SiHOC(CH3)(CHC(CH3)(O))(ads) → SiOC(CH3)(CHC(CH3)(O))(ads) + H(ads) on NiSi(111) (Ni/Si-terminated) | RPBE//rev-vdW-DF2 (remark: not checked against measurements; the surface itself rearranges) | reaction energy for separately adsorbed reactants and products: -0.61 eV
decomposition of adsorbed Rh(CO)2 to adsorbed Rh(CO) and adsorbed CO on the Rh(111) surface | rev-vdW-DF2 (remark: this method puts whole depositions too far uphill) | reaction energy for separately adsorbed reactants and products: 0.16 eV
amorphous Ga2O3, reaction Ga-O + H2O → Ga-OH + H-O of one molecule with one Ga-O bond, at one 1.79 Å bond picked for a low product, with the attacked Ga bonded to 4 O, and the leaving O to 2 Ga at an angle of 103° to the bond | r2SCAN on r2SCAN+rVV10 geometries (remark: the same calculation in r2SCAN+rVV10 missed its lab check on reaction energies; a learned potential made the glass; other bonds change too; the search is unsure in glasses with a metal; the attacked bond doesn't fully break) | product-state energy with the free molecule plus empty glass as the zero of energy (negative = more stable): -1.05 eV
amorphous Al2O3 with 7.2 OH/nm², reaction O-H* + MoCl5 → O-MoCl4* + HCl at a full inhibitor layer of ethanol (bound by EtOH + OH* → C2H5O* + H2O; 5.4 per nm²), less one molecule per cell,, supercell area of 1.11 nm² | HSE06-D3(BJ)//r2SCAN+rVV10 (remark: not checked against measurements; one patch of a glass that a learned potential made; the slab has a lower form) | ΔE, separated reactants → separated products: -0.63 eV
decomposition of adsorbed CHCO to adsorbed CH and adsorbed CO on the Ru(10-15) surface | optB88-vdW//rev-vdW-DF2 (remark: not checked against measurements) | reaction energy for separately adsorbed reactants and products: -0.70 eV
CHOH(a) → HCO(a) + H(a) on the (110) face of CsCl-prototype RuSi terminated by both Ru and Si | r2SCAN+rVV10//rev-vdW-DF2 (remark: not checked against measurements) | reaction energy for separately adsorbed reactants and products: -0.16 eV
dissociation of adsorbed HCO into CO* and H* on Si-terminated TaSi2(10-12) | RPBE//rev-vdW-DF2 (remark: not checked against measurements) | reaction energy for separately adsorbed reactants and products: -0.46 eV
clean GaAs(001)-β2(2×4), reaction 2 As (top layer) → As2(g) + a dimer vacancy (desorption of a group V dimer) at the two atoms of one dimer (bare As and bare As), the dimer is a top one, 2.55 nm² cell | r2SCAN+rVV10 (remark: not checked against measurements; for the first to leave a perfect terrace) | E_rxn to fully separated products: 3.56 eV